1. CoSi (cobalt monosilicide) [P2<sub>1</sub>3, No. 198], S interstitial, another low site, S next to 3 Co and 2 Si, host Co displaced off the lattice sites, 0.85 Å from the nearest ideal Co site: r2SCAN nearest S–Co separation 1.99 angstrom, nearest S–Si separation 2.05 angstrom